Simulation summary

When one NH3 molecule in amorphous SiO2 of low density (at one cell's lowest site, centred 2.4 Å from the nearest atom of the undisturbed glass, closest contact N to Si 2.03 Å, at rest) is calculated with r2SCAN+rVV10 (remark: the glass is a bond-switching model), the net Bader charge on the molecule is 0.07 e, the longest molecular bond length is 1.023 Å, the maximum displacement magnitude among the glass matrix atoms is 0.31 Å and the glass deformation energy E_def is 1.04 eV.